AgGe$_2$AsP$_2$ (space group No. 36), (110) facet | r²SCAN+rVV10 | valence band maximum below the vacuum level 5.22 eV
V2SiO5 (space group Fddd), (001) surface | r2SCAN | valence band maximum below the vacuum level 4.59 eV
LiCu2TaS4 (space group P-42m), (001) surface | r2SCAN | valence band maximum below the vacuum level 3.89 eV
Bi$_2$CdSe$_2$S$_2$ (space group No. 166), (0001) facet | r²SCAN+D4 | valence band maximum below the vacuum level 6.01 eV
rock-salt MgSe (space group Fm-3m), (100) surface | r2SCAN | valence band maximum below the vacuum level 5.52 eV
BaLa$_2$GeTe$_2$ (space group No. 164), (01-12) facet | r2SCAN | valence band maximum below the vacuum level 3.56 eV
Ni$_7$O$_8$ (space group No. 225), (211) facet | r2SCAN | valence band maximum below the vacuum level 5.12 eV
Ir4Ge3Sb6Te3 (space group R-3), (10-11) surface | r2SCAN | valence band maximum below the vacuum level 4.71 eV
WTeSe (space group P-3m1), (0001) surface | r²SCAN+rVV10 | valence band maximum below the vacuum level 4.80 eV
SiOS (space group No. 19), (001) facet | r²SCAN+D4 | valence band maximum below the vacuum level 7.17 eV
BaSr$_7$Ga$_4$Nb$_4$O$_{24}$ (space group No. 156), (11-20) facet | r2SCAN | valence band maximum below the vacuum level 6.33 eV
InCrO$_3$ (space group No. 148), (0001) facet | r2SCAN | valence band maximum below the vacuum level 4.54 eV
Be2Si5N8 (space group P-42m), (103) surface | r2SCAN | valence band maximum below the vacuum level 6.04 eV
InSi$_2$P (space group No. 31), (110) facet | r²SCAN+rVV10 | valence band maximum below the vacuum level 5.18 eV
ordered FeSe$_{1.5}$S$_{0.5}$ (space group No. 4), (001) facet, no spin | r²SCAN+rVV10 | valence band maximum below the vacuum level 5.15 eV
Sr$_3$Mg$_6$Sn$_2$Si$_3$ (space group No. 176), (11-20) facet | r2SCAN | valence band maximum below the vacuum level 2.50 eV
Sc2GeS5 (space group Imm2), (010) surface | r2SCAN | valence band maximum below the vacuum level 6.64 eV
LaNdRhIrO$_6$ (space group No. 4), (101) facet | r2SCAN (remark: 4f levels left out) | valence band maximum below the vacuum level 3.49 eV
YOF (space group P2/c), (110) surface | r2SCAN | valence band maximum below the vacuum level 6.05 eV
La2Be2O5 (space group C2/c), (11-1) surface | r2SCAN | valence band maximum below the vacuum level 4.96 eV
Cs$_6$TlGaSb$_4$ (space group No. 11), (101) facet | r2SCAN | valence band maximum below the vacuum level 2.54 eV
Li$_3$TaTe$_4$ (space group No. 215), (100) facet | r²SCAN+rVV10 | valence band maximum below the vacuum level 4.59 eV
2H-NbS$_2$, (0001) facet | r²SCAN+rVV10 | valence band maximum below the vacuum level 6.30 eV
AgGe2P3 (space group Cmc21), (110) surface | r²SCAN+rVV10 | valence band maximum below the vacuum level 5.30 eV